DFT results

Q: What does PBEsol on r2SCAN+rVV10 geometries give for an anatase-phase TiO2/ZrO2 superlattice with (100) interfaces (stacking 2/2, all stresses relaxed, space group P2/c, reference axes of ideal anatase) (remark: not checked against measurements)?
A: The a-axis Born effective charge averaged over the O atoms is -3.01 e, the average Born dynamical charge of O along b is -2.85 e and the mean cc component of the Born effective charge tensor of O is -2.65 e.

Task: estimate the rev-vdW-DF2 result for the dissociation of adsorbed CH3CH(CH3)OH into adsorbed CH3CH(CH3)O and H on PF3-precovered Mo(110) (3.6 PF3 per nm²) (slab area 1.12 × 10⁻¹⁴ cm² per cell) (remark: this method missed its lab check on clean surfaces' barriers; any barrier to entering the layer is left out).
Answer: transition-state energy referenced to the vapor-phase reactant -0.95 eV

Q: What does HSE06 hybrid DFT give for the Si₂N dangling-bond center near the Si(001)–Si2N2O interface after F addition (at a depth of 3.2 Å in amorphous Si2N2O from interface 2) (remark: one site in one model; the site was built around H, so may be tight; a lower structure may be missing; not checked against measurements)?
A: The F binding energy (positive if bound) relative to interstitial F 3.3 Å into amorphous Si2N2O, Fermi level at the VBM of Si is 0.67 eV, the fluorine binding energy relative to the interstitial 3.3 Å inside amorphous Si2N2O, with the Fermi level at the middle of the Si band gap (positive if bound) is -0.45 eV and the energy gained by binding F, relative to interstitial F 3.3 Å into a-Si2N2O, for E_F at the Si conduction-band edge is -1.58 eV.

Task: estimate the r2SCAN + T-matrix and Boltzmann transport result for the As_i defect in bromellite (BeO) (charge state +3, free-carrier scattering neglected, defect concentration 1 × 10²⁰ cm⁻³, directionally averaged) (remark: this method missed its lab check on dopants that give free carriers; the defect's scattering is probably a little low).
Answer: decrease in the lattice contribution to the thermal conductivity at room temperature 74 % and defect-induced thermal resistivity at room temperature 8.2 m K/kW

Q: What does harmonic transition-state theory on rev-vdW-DF2 give for H2* → 2 H* on Al/Ni-terminated NiAl(110) with 14.9 H atoms per nm² preadsorbed (slab area 0.94 × 10⁻¹⁴ cm² per cell) (remark: this method missed its lab check on clean surfaces' barriers; DFT didn't follow the whole path)?
A: The decadic logarithm of the forward rate coefficient in s⁻¹ at 200 °C is 5.7, the decadic logarithm of the forward rate coefficient in s⁻¹ at 300 °C is 6.5, the decadic logarithm of the forward rate coefficient in s⁻¹ at 400 °C is 7.0 and the base-10 logarithm of the reaction probability per incident gas molecule at 300 °C, if not blocked by the layer is -4.4.

Q: What does HSE06 on r2SCAN geometries give for an O atom (bonded to 1 In and 2 Ga; 2.94 Å from the defect) at an O vacancy holding one H (charge +1; as H on metal; the missing O was bonded to 2 In and 2 Ga; nearest metals Ga at 1.9 Å, In at 2.3 Å, Ga at 2.5 Å, In at 2.8 Å and Ga at 3.6 Å) in amorphous InGaZnO_x (In/Ga/Zn molar ratio 2/3/1) (remark: such values missed their lab check; a learned potential made the glass)?
A: The oxygen-17 quadrupolar coupling C_Q is 6.05 MHz.

Q: What does HSE06 hybrid DFT give for the Si_Ge–H_i pair in Ge-I (at the measured lattice, charge 0, spin 1/2, about C3v symmetry, nucleus: Ge with 4 Ge at 2.44 to 2.45 Å, 5.91 Å from the atom with the most spin, mean of 3 alike) (remark: this charge is never the stable one; probably depends on the cell's size)?
A: The N↑ − N↓ in the atom's Voronoi cell is 0.017 electrons, the s contribution to the site's PAW-sphere spin magnetisation is 0.005 electrons and the spin-up minus spin-down p occupation in the atom's PAW sphere is 0.006 electrons.

Q: What does DFT-LDA give for a bilayer of BiTeI (I-Bi-Te from the bottom) on BiTeI (Te-Bi-I from the bottom) in AbC AcB stacking (site letters run upward through the stack, cations lowercase and anions uppercase) (remark: not checked against measurements)?
A: The distance from the top atomic plane of the lower layer to the bottom atomic plane of the upper layer is 3.116 Å, the ΔV (top vacuum − bottom vacuum) is 8.2 mV, the rigid-layer shear (C) mode frequency is 11.5 cm⁻¹, the rigid-layer breathing mode frequency is 23.3 cm⁻¹ and the change in average atomic-site electrostatic potential from the bottom layer to the top layer is 8.1 mV.

Q: What does HSE06 ΔSCF on r2SCAN+rVV10 geometries give for a C atom (bonded to 3 F and C; one of 2 alike) of intact adsorbed hexafluoroacetylacetone (enol) on fluorinated monoclinic HfO2(-111), with 18.3 F per nm² (coverage 0.76 per nm²) (remark: not checked against measurements; the surface is metastable, as it has a lower form; a bond of the surface opens)?
A: The core-level C 1s binding-energy shift relative to C bonded to 3 F and C in gaseous Hhfac, a mean over 2 such atoms is -0.22 eV.

Q: What does r2SCAN+rVV10 give for the band of the O-H stretch of hydrogen-bonded OH bonded to two Zn (one mode per cell) at the reacting site after the step O-H* + O-WF5* → (O)2WF4* + HF (earlier: WF6 binds at O-H and loses F as HF) on amorphous InGaZnO4 with 6.9 OH per nm² (1.2 nm² cell) (remark: one small patch, and a learned potential made the glass; the product may have lower forms)?
A: The mean length of the bonds involved in the stretch is 0.971 Å, the longitudinal interatomic force constant (Cartesian IFC) of the bond is 45.1 eV/Å² and the H-bond length d(H···F) is 1.76 Å.

Q: What does LAK on r2SCAN geometries give for GaAlAs2 (P-4m2) with C on 3.12% of the Ga sites (3.4×10²⁰ cm⁻³) (ordered alloy, periodic array of neutral dopants, at the undoped r2SCAN lattice, no spin-orbit coupling) (remark: not checked against measurements; the conduction band edge is ill-defined)?
A: The lowest majority-spin CBM sublevel shift (doped minus undoped) is -1.013 eV, the spectral weight of the lowest CBM-derived majority-spin level is 11 %, the energy shift upon doping of the second-lowest majority-spin level of the split conduction band minimum is -0.057 eV, the w_2 of the split conduction band minimum (majority spin) is 44 %, the shift on doping of the third-lowest level of the split conduction band edge (majority spin) is 0.085 eV and the majority-spin spectral weight of the third-lowest level of the split bottom of the conduction band is 26 %.

Task: estimate the r2SCAN+rVV10 result for Fe_6 adsorbed on pristine rutile TiO2(110) (minimum-energy surface-parallel geometry) (remark: depends on the slab's thickness; the flat form isn't level).
Answer: shortest Fe-Fe distance in the cluster 2.27 Å, nearest-neighbour distance to surface O 1.84 Å, Bader charge transfer from the cluster to the support (positive when the cluster loses electrons) 2.30 e, Hirshfeld-partitioned net spin moment on the supported cluster 18.3 Bohr magnetons and adhesion energy from a single-point free-cluster reference at the supported geometry (positive if bound) 8.80 eV